Computed values

Compound  Space group  Case  Method  Remark  Result
tetragonal NiRh$_2$Zn$_4$  I4/mmm  -  SevenNet-0 (machine-learned potential)  without LO-TO splitting  top zone-centre optical mode 260 cm⁻¹
orthorhombic MoRh$_2$  Cmcm  -  PBEsol  -  ΔE$_f$ -0.24 eV atom⁻¹
trigonal ordered TaSi$_{0.5}$Ge$_{1.5}$  P3m1  -  HSE06  without LO-TO splitting  top zone-centre optical mode 407 cm⁻¹
hexagonal INZn$_2$  P6$_3$/mmc  under 0.5 GPa pressure  LDA  -  D(E) averaged from about 0.2 eV below to about 0.2 eV above E$_F$ 0.159 states/eV per atom
hexagonal In$_3$La$_3$Rh$_2$  P-62m  in the unit cell of Sc$_3$Rh$_2$In$_3$  MS2  -  D(E) averaged from about 0.2 eV below to about 0.2 eV above E$_F$ 0.698 states/eV per atom
monoclinic Ge$_4$MnTi$_7$  C2/m  +1.6% (001) biaxial strain, out-of-plane dimension fixed  PBEsol  -  computed energy band gap 0.00 eV
orthorhombic CoMo$_3$  Cmmm  -  PBEsol  -  ΔE$_f$ 0.06 eV atom⁻¹
orthorhombic Au$_4$InSn$_3$  Pmm2  -  PBEsol  without LO-TO splitting  top zone-centre optical mode 175 cm⁻¹
trigonal Ga$_3$In$_3$P$_4$Sb$_2$  P3m1  [11-20]–[1-100] shear strain: +4.5%  PBEsol  -  E$_{strained}$ − E$_{unstrained}$ 5.560 meV atom⁻¹; shear stress τ 1.387 GPa
rhombohedral S$_3$Se$_2$TeTi$_3$  R3  +1.2% [0001] uniaxial strain  r²SCAN+D3(BJ)  -  lowest zone-center optical phonon frequency (negative if imaginary) 101.8 cm⁻¹
trigonal ordered Ti$_{1.5}$Zr$_{0.5}$CAs  P3m1  -  PET-OMat-S (machine-learned potential)  -  bulk modulus B 164 GPa
monoclinic I$_6$Pb$_2$V  C2/m  -  r²SCAN+rVV10  -  average volume per atom 39.6 Å^3/atom
Fr2AsOClF4  I4mm  -  PET-MAD-S 1.6 (machine-learned potential)  doubtful: the cell and its end members may not have kept one structure  alloy formation enthalpy from the I4mm parent compounds Fr$_2$AsOF$_5$ and Fr$_2$AsOCl$_5$ 28.97 meV atom⁻¹
monoclinic potassium aurate  C2/m  -  HSE06+BSE  -  median energy of optical transitions 6.474 eV
Hf2Rh6C  Fm-3m  -  MACE-MPA-0 (machine-learned potential)  -  polycrystalline P-wave velocity 5.486 km/s; transverse sound velocity v$_t$ of the polycrystalline aggregate 2.914 km/s; Debye temperature from elastic constants 398.4 K
orthorhombic zirconium monogermanide  Cmcm  -  PET-OMat-S (machine-learned potential)  without LO-TO splitting  top zone-centre optical mode 244 cm⁻¹